Simulation summary

| Crystal | Symmetry | Case | measured | Method | Remark | Result |
|---|---|---|---|---|---|---|
| Nb3Ni5Sb5 | C2 | - | - | HISS+SOC | - | calculated smallest direct gap 1.067 eV; hole mass (harmonic mean over directions) 0.731 m_e |
| CsCr5S8 | C2/m | - | - | PBEsol+DMFT | not the ground state | largest lasting moment of a d shell in the paramagnet 3.114 μB; largest instantaneous moment of a d shell 3.329 μB |
| AgCo2NiF8 | - | (010)-oriented film, ≈10-Å-thick layer, indices in the ordered crystal's lattice basis | - | HISS | not the ground state | calculated band gap 0.44 eV |
| CdZn4Se2Te3(11-20) slab | R3m | 8.4 Å thick | - | HSE06 | - | electron affinity 3.43 eV |
| BeZn2Te3(11-20) slab | P3m1 | 8.4 Å thick | - | r²SCAN | - | electron affinity 3.13 eV |
| Mg2CuInS4(100) slab | I-42m | 8.4 Å thick | - | HSEsol | - | calculated band gap 2.29 eV |
| Ag2Ga2STe3 | C2 | neutral missing silver atom (VAg), supercell size: 32 atoms, reference: pure elements | - | OFR2 | doubtful: it includes the strain energy of another functional's geometry | defect formation energy 0.80 eV |
| SnSSe | C2/c | 2D sheet, thickness 1 layer | - | r²SCAN+rVV10 | doubtful | mean electron mass 0.34 electron masses |
| AgCu5(110) slab | Amm2 | 6.7 Å thick | - | HSE06 | - | work function 4.13 eV |
| TiMo2Al(110) slab | F-43m | 6.6 Å thick | - | PBEsol | - | surface energy 2.33 J/m² |
| Y3Ag2In(110) slab | P4/mmm | 7.6 Å thick | - | HSE06 | doubtful: it includes the strain energy of another functional's geometry | surface energy 1.06 J/m² |
| sillimanite (Al2SiO5) | - | - | formation enthalpy -2587.8 kJ/mol (sillimanite, 298 K) | HSE06 | - | energy of formation -3.06 eV per atom |
| ZrTaW2C4 | P21/m | (001) surface, 9.0 Å film | - | HSE06 | - | work function 3.22 eV |
| SnSi3C2Ge2 | P3m1 | neutral missing tin atom (VSn) (site 2 of 2), supercell size: 48 atoms, reference: pure elements | - | HSE06 | doubtful: it includes the strain energy of another functional's geometry | defect formation energy 1.32 eV |
| Pt9Pd2Au | P4/mmm | neutral palladium-on-platinum antisite (PdPt) (site 2 of 4), supercell size: 24 atoms, reference: pure elements | - | PBEsol | - | defect formation energy -0.05 eV |
| InSbS | C2/m | - | - | optB86b-vdW | - | calculated band gap 0.80 eV |